When an O vacancy with added 2 F near the interface of SiO2 on Si(001) (model 3) (0.3 Å into the Si from interface 1) is calculated with HSE (remark: one site in one model; includes a wider rearrangement of the stack; not checked against measurements), the passivation reaction energy (negative if exothermic) exchanging atoms with F2 molecules (Fermi level at mid-gap of Si) is -7.95 eV and the passivation reaction energy (negative if exothermic) from 2 HF, releasing H2 (Fermi level at mid-gap of Si) is -2.14 eV. We ran rev-vdW-DF2//r2SCAN+rVV10 on the reaction HF(g) → HF(surface, split or whole) on initially bare diamond(100), with symmetric dimers (2×1), after adsorbing 7.9 HF per nm² (1.01 nm² cell) (remark: r2SCAN+rVV10 missed its lab check on metals; r2SCAN+rVV10's magnetism here may be an artefact) and found that its mean reaction energy (from zero up to this coverage) is -3.05 eV and its mean reaction energy (from 4.0 per nm² up to this coverage) is -3.02 eV. We ran r2SCAN+rVV10//rev-vdW-DF2 on the reaction Ru(acac)2(CO)2* → Ru(acac)2(CO)* + CO* on Al-terminated RuAl(100) precovered with 4.3 C2H5 per nm² (1.61 nm² cell, acac: acetylacetonate) (remark: the same calculation in rev-vdW-DF2 missed its lab check on clean surfaces' barriers) and found that its activation barrier from the adsorbed reactant is 2.36 eV and its energy of the transition state relative to the gas-phase reactant is 0.60 eV. We ran a mean-field microkinetic model on rev-vdW-DF2 (worse than guessing on published processes) on thermal atomic layer deposition of Ni on Ni(111) using NiCl2, NH3 and H2, pulsed in that order (doses: 10 Pa for 2 s then 100 Pa for 10 s then 100 Pa for 10 s, with 5 s purges) (remark: this model missed its lab check; depends on steps whose barriers are unknown; growth may be false or begin too cold, as the functionals may put it too far downhill; the precursor would condense; the film may be impure) and found that its highest temperature of the ALD window (scanned from 50 to 400 °C) is 375 °C. We ran HISS on F on O's site in amorphous In-Ga-Zn oxide (In:Ga:Zn = 5:1:6) (remark: a learned potential made the glass; not checked against measurements; some of the neutral vacancies are shallow in r2SCAN, and may ionise in a larger cell) and found that its standard deviation over sites of the Fermi level, counted upwards from the conduction band minimum, at which the ion takes two electrons and parts into a neutral O vacancy and a distant ion (charge +1) is 0.33 eV. We ran r2SCAN+rVV10 on a Cl atom (in Cl3Si; bonded to Si, and to Zn of the surface; Cl-Si 2.17 Å, Cl-surface Zn 2.42 Å) of the adsorbed product of the step Si2Cl6 → SiCl3* + SiCl3* (SiCl3 = trichlorosilyl) on bare wurtzite ZnO(10-10) (coverage 0.75 per nm²) (remark: the product may have lower forms) and found that its height above the adsorbate-free surface's top heavy atom is 2.2 Å. When an O atom (of a hydroxyl; neighbours Ga at 1.85 Å (which has 4 O), Zn at 1.97 Å (4 O); H at 0.996 Å; 1.0 Å from the defect) at interstitial H (charge -1; as a hydroxyl; nearest metals Ga at 2.3 Å, Zn at 2.5 Å, Ga at 2.5 Å, Ga at 2.8 Å and Zn at 3.0 Å) in a-In–Ga–Zn–O with cation ratio In:Ga:Zn = 1:1:2 is calculated with LAK on r2SCAN geometries (remark: such values missed their lab check; a learned potential made the glass; metals trap two of the electrons, and in HSE06 such forms are almost never as stable as charge +1; includes a lasting rearrangement of the glass), the quadrupole coupling C_Q of ¹⁷O is 5.73 MHz and the field-gradient asymmetry η is 0.60. When the (Be_Al–Hf_Al) defect complex in wurtzite AlN in P63mc (charge 0, atom: N with 1 Be at 1.84 Å, 2 Al at 1.87 Å and 1 Hf at 2.00 Å, 1.8 Å from the defect) is calculated with PBEsol ΔSCF on r2SCAN geometries (remark: such values missed their lab check), the core-level N 1s binding-energy shift (relative to the perfect crystal) is -0.32 eV. When the reaction Zr-O + NH3 → Zr-NH2 + H-O of one molecule with one Zr-O bond in ZrSiO4 with an amorphous structure (at one 2.24 Å bond picked as typical, with the attacked Zr bonded to 6 O, and the leaving O to 1 Si and 2 Zr at angles of 106° and 129° to the bond) is calculated with r2SCAN+rVV10 (remark: a learned potential made the glass), the calculated gap of the cell at Γ (before the molecule comes) is 4.21 eV and the calculated gap of the cell at Γ (with the molecule beside it, before it reacts) is 4.19 eV. We ran ωB97M-V//ωB97X-D3(BJ) on the gas-phase oxidative addition Rh(acac)(COD) + SiH2Cl2 → Rh(SiH2Cl)(acac)(COD)Cl (acac: acetylacetonate, cod: 1,5-cyclooctadiene) (remark: this method missed its lab check on activation energies; a lower saddle may exist) and found that its activation enthalpy at 298 K (from separated reactants, singlet path) is 59.7 kJ/mol. We ran binary-encounter-Bethe (BEB) theory on G0W0 levels//ωB97X-D3(BJ) on gaseous SH(OEt) (name: ethoxohydridosulfur) (remark: not checked against measurements) and found that its electron-impact ionization rate coefficient (Maxwellian electrons, kT = 2 eV) is 2.8e-16 m³/s, its electron-impact ionization rate coefficient (Maxwellian electrons, kT = 3 eV) is 2.2e-15 m³/s, its electron-impact ionization rate coefficient (Maxwellian electrons, kT = 5 eV) is 1.5e-14 m³/s and its electron-impact ionization rate coefficient (Maxwellian electrons, kT = 10 eV) is 7.8e-14 m³/s. When the reaction SiF2* → SiF* + F* on Si-terminated ZrSi2(021) (axes c < a < b) is calculated with rev-vdW-DF2 (remark: not checked against measurements), the reaction energy (each species adsorbed separately) is -0.26 eV. When a C atom (in CH3; bonded to 3 H, and to Pd of the surface) of the adsorbed product of the step AlMe3 → AlMe2* + Me* on uncovered (111) face of palladium (coverage 0.95 per nm²) is calculated with PBEsol ΔSCF on r2SCAN+rVV10 geometries (remark: not checked against measurements; the product may have lower forms), the core-level C 1s binding-energy shift (relative to C bonded to 3 H and Al in gaseous AlMe3, after adding the adsorbate-free surface's work function) is -1.13 eV. We ran RPBE on rescaled r2SCAN geometries on an unsupported nanowire of diameter 0.97 nm with its axis along [110], made of OsSi in Pm-3m (24 atoms per repeat, as Os12Si12, 300 K, current along the wire) (remark: not checked against measurements) and found that its ballistic conductance is 6.96 G₀, its ballistic conductance per cross-sectional area is 0.720 ×10¹⁵ S/m², its ratio to the bulk's ballistic conductance per area is 1.50 and its ratio to the bulk's conductivity (at the same constant relaxation time) is 0.705. We ran r2SCAN molecular dynamics on the recoil ejection of RuCl from the surface of initially bare Ru(0001), then modified (added Cl: 5.3 per nm²) (kick along the outward normal to the group fragment of 1 Ru and 1 Cl as a whole with ligands that it shared with its neighbours, which has 9 Ru-Ru and 2 Cl-Ru bonds to the surface and whose Ru lies 1.96 Å below the highest atom, 0.76 nm² cell at 0 K) (remark: this method missed its lab check on differences between elements' cohesive energies; the threshold for a recoil of one of its atoms alone could be quite different) and found that its threshold recoil energy is 9.08 eV and its ratio of the threshold recoil energy to the frozen-atom removal energy is 1.07. We ran r²SCAN on an O atom (bonded to 1 In and 3 Zn; 2.41 Å from the defect) at an O vacancy holding one H (charge -1; as H on metal; the missing O was bonded to 3 In and 1 Zn; nearest metals In at 1.6 Å, In at 2.0 Å, Zn at 2.3 Å, In at 2.7 Å and In at 3.6 Å) in a-InZnO (In:Zn = 1:3) (remark: such values missed their lab check; a learned potential made the glass; it may ionize in a larger cell; metals trap two of the electrons, and in HSE06 such forms are almost never as stable as charge +1) and found that its quadrupole coupling C_Q of ¹⁷O is 3.40 MHz and its field-gradient asymmetry η is 0.38. When diffusion of interstitial Ar in RuSi in Pm-3m (at rest Ar takes a site of Si and pushes that atom out, under 1 bar of Ar, as if the solution stayed dilute and no compound formed) is calculated with r2SCAN+rVV10 + harmonic transition-state theory on rescaled r2SCAN geometries and vibrations (remark: not checked against measurements; the small cell strains the interstitial, raising its energy; the small cell strains the saddle, raising its energy), the log10 of the permeability in atoms/(m s) (100 °C) is -189.0, the log10 of the permeability in atoms/(m s) (400 °C) is -98.0 and the log10 of the permeability in atoms/(m s) (800 °C) is -55.8. We ran LAK on r2SCAN geometries on an O atom (bonded to 1 In and 3 Zn; 3.25 Å from the defect) at interstitial H (charge +1; as a hydroxyl; nearest metals Zn at 2.3 Å, Zn at 2.4 Å, Zn at 2.6 Å, Zn at 2.6 Å and Zn at 2.6 Å) in a-InZnO (In:Zn = 1:2) (remark: such values missed their lab check; a learned potential made the glass; the sign means little, as η is near 1) and found that its quadrupole coupling C_Q of ¹⁷O is -1.25 MHz. We ran r²SCAN on an additional iridium atom in the amorphous GeSe matrix (charge -1, Fermi level at mid-gap, mean over cells' lowest sites) (remark: not checked against measurements; a learned potential made the glass) and found that its solution energy (against bulk Ir) is -0.61 eV and its solution energy (against a free Ir atom) is -7.71 eV. When the etch step (*O)3SiF + HF(g) + H2O(g) → (*O)2SiF2 + *OH + H2O(g) (HF breaking the Si-O back bond, with H2O as the proton's relay) on α-cristobalite SiO2(101) with 4.9 NH2 per nm² (1.63 nm² cell) is calculated with transition-state theory on HSE06-D3(BJ)//r2SCAN+rVV10 with a ωB97M-V cluster correction (remark: r2SCAN+rVV10 missed its lab check on barriers; a proton is already shared or passed in the adsorbed state; other bonds change too; the surface is metastable, as it has a lower form), the log10 of the rate constant of crossing the barrier in s⁻¹ (from the adsorbed state, 25 °C) is -9.4, the log10 of the rate constant of crossing the barrier in s⁻¹ (from the adsorbed state, 250 °C) is -0.1 and the log10 of the rate constant of crossing the barrier in s⁻¹ (from the adsorbed state, 600 °C) is 4.9. We ran r2SCAN on HSE06 geometries on Na on Sr's site next to Sc on Ti's site in tetragonal SrTiO3 in I4/mcm (charge -1, spin 1/2, about C1 symmetry, nucleus: Sc with 6 O at 2.03 to 2.09 Å, part of the defect, 4.32 Å from the atom with the most spin) (remark: this charge is never the stable one; some of the distortion may be the host's own) and found that its net spin on the atom (in its Voronoi cell) is -0.001 electrons. When a C atom (in C2H6In; bonded to 3 H and In; C-In 2.17 Å) of the adsorbed product of the step InMe3 → InMe2* + Me* on bare InP(110) (coverage 0.68 per nm²) is calculated with r2SCAN ΔSCF on r2SCAN+rVV10 geometries (remark: its lab check passed, but had no case like this; the product may have lower forms), the core-level C 1s binding energy (from the vacuum level of the adsorbate-free surface, calibrated to one measured line) is 288.79 eV. When the O PKA in HfO2 (monoclinic baddeleyite structure, axes a < b < c, β = 99°, bonded to 3 Hf, 192-atom cell at 0 K, kicked along [0.56 1 0.7], 55° from pointing at a bonded neighbour, on a line that passes 0.8 Å from the O atom 2.7 Å ahead, one trajectory after a recoil of 35.7 eV) is calculated with r2SCAN molecular dynamics, the distance of the struck atom from its site (at 2.71 fs) is 0.56 Å, the distance of the struck atom from its site (at 3.8 fs) is 0.78 Å, the distance of the struck atom from its site (at 5.48 fs) is 1.10 Å, the distance of the struck atom from its site (at 8.44 fs) is 1.62 Å, the distance of the struck atom from its site (at 12.36 fs) is 2.25 Å and the distance of the struck atom from its site (at 18.39 fs) is 2.99 Å. We ran ωB97X-D3(BJ) on the gas-phase protolysis NbH3Cp2 + HCl → NbH2Cp2Cl + H2 and found that its reaction entropy at 298 K and 1 bar is -20.7 J/(mol K) and its zero-point contribution to the reaction enthalpy is -6.1 kJ/mol. We ran HSE on Ag_Mg in rock-salt MgO (charge +1, spin 1, about Oh symmetry, nucleus: O with 5 Mg at 2.11 to 2.13 Å and 1 Ag at 2.15 Å, 2.15 Å from the atom with the most spin, mean of 6 alike) and found that its principal ¹⁷O hyperfine value (smallest in size) is -9.40 MHz, its principal ¹⁷O hyperfine value (middle in size) is -9.40 MHz, its principal ¹⁷O hyperfine value (largest in size) is -59.4 MHz and its core-polarization part of the isotropic ¹⁷O hyperfine coupling is 13.6 MHz. When an O atom (bonded to 4 In; 3.09 Å from the defect) at an O vacancy holding one H (charge +1; as H on metal; the missing O was bonded to 3 In and 1 Zn; nearest metals In at 2.1 Å, In at 2.2 Å, In at 2.6 Å, Zn at 3.3 Å and In at 3.4 Å) in a-InZnO (In:Zn = 5:1) is calculated with HSE06 on r2SCAN geometries (remark: such values missed their lab check; a learned potential made the glass), the quadrupole coupling C_Q of ¹⁷O is 1.94 MHz. When the (Ca_Ga–N_O) defect complex in beta-Ga2O3 (charge +3, spin 1/2, on the O site with 3 Ga at a mean 1.91 Å and the Ga site with 6 O at a mean 2.00 Å, about C1 symmetry, nucleus: Ga with 3 O at 1.78 to 1.79 Å and 1 N at 2.24 Å, 2.24 Å from the atom with the most spin) is calculated with DD-PBE0 on HSE06 geometries, the quadrupole coupling eQVzz/h of ⁶⁹Ga is 82.7 MHz and the net spin on the atom (in its Voronoi cell) is 0.003 electrons. When the (N_C–O_C) defect complex in 4H-SiC (on the hexagonal site of C and the quasi-cubic site of C, net spin 1 μB at charge 0 and 0 μB at charge -1, in a metastable form at charge -1) is calculated with r²SCAN (remark: one charge is never the lowest (negative U); one charge would lose its carrier to a band; such barriers missed their lab check, and real ones can be far lower), the classical capture barrier from the configuration-coordinate curves (electron capture at charge 0) is 0.22 eV. When P substituting for Al at the coincidence interface of NiAl(110) with N-terminated wurtzite AlN(000-1) (one solute atom per 0.93 nm², matched at 8:11 surface cells, rotated by 12.4°, AlN strained by 3.7% and -2.7%) is calculated with r²SCAN (remark: this method missed its lab check; an idealized interface, with no sites tried inside the AlN; the conductor would break within itself first), the Rice-Wang change in the work of separation per solute atom (negative if embrittling) (solute on the NiAl fracture surface) is -0.73 eV and the change in the work of separation per area (solute on the NiAl fracture surface) is -0.13 J/m². We ran HSE06 (partly with r2SCAN force constants) + T-matrix and Boltzmann transport on Na_In in ZnInGaO4 in R3m (ordered model, neutral, 1e20 defects/cm³, averaged over directions) (remark: the same calculation in r2SCAN missed its lab check; the real, disordered material conducts heat much less well) and found that its lattice thermal conductivity at 300 K (free paths limited by boundaries to 20 nm) is 4.63 W/(m K), its lattice thermal conductivity at 300 K (free paths limited by boundaries to 100 nm) is 7.30 W/(m K) and its lattice thermal conductivity at 300 K (free paths limited by boundaries to 1000 nm) is 11.5 W/(m K). We ran PBE0-D3(BJ)//ωB97X-D3(BJ) on the gas-phase protolysis WBr5 + H2O2 → W(OOH)Br4 + HBr (remark: the same calculation in ωB97M-V missed its lab check on activation energies; strong spin-orbit coupling is left out) and found that its activation enthalpy at 298 K (from separated reactants, doublet path) is 12.2 kJ/mol. When a shorted capacitor of wurtzite Zn0.67Mg0.33O (0001) between Mo-ended MoN(0001) electrodes (8 cation planes thick, ordered alloy with zigzag chains of the rarer cation, NiAs-type MoN strained to fit the film, single domain) is calculated with r2SCAN+rVV10 (remark: this method missed its lab check; an interface reacted; carriers spilled into the film in r2SCAN+rVV10, so barriers and fields reflect a pinned band edge, not the interface; includes any change in the interface's bonding), the change in the electron barrier on polarization switching (pointing away from the electrode minus toward it) is 0.39 eV and the effective screening length is 0.021 Å.